The band of the antisymmetric Si-C stretch of CH3 bonded to Si (mixed with the rock of CH3 bonded to Si; one mode per cell) at the reacting site after the step Si-H* + SiMe3(NMe2) → Si-SiMe3* + HNMe2 on Si(110) with each topmost Si atom capped by a single H (supercell cross-section 1.3 nm²) was studied in GGA-PBEsol (remark: the product may have lower forms), where its average bond length for the stretching mode equals 1.879 Å.
The band of the N-H stretch of weakly hydrogen-bonded NH2 bonded to Hf and Si (one mode per cell) at the reacting site after the step N-H* + Hf(NEtMe)4 → N-Hf(NEtMe)3* + HNEtMe on NH2-terminated α-cristobalite SiO2(101) (4.9 NH2/nm²) (supercell cross-section 1.6 nm²) was studied in r²SCAN+rVV10 (remark: one of several forms of this termination; the product may have lower forms), where its average bond length for the stretching mode equals 1.028 Å, its longitudinal interatomic force constant (Cartesian IFC) of the bond equals 36.7 eV/Å² and its d(H···N) equals 2.35 Å.